Calculated properties

Crystal; Space group; Case; Method; Energy per atom referenced to the P3m1-ordered phase with 33% unlike pairs [meV per atom]
ordered Mg0.5Zn0.5O; P3m1, No. 156; P3m1 ordered phase, 50% dissimilar pairs; SevenNet-0 (machine-learned potential); -2.235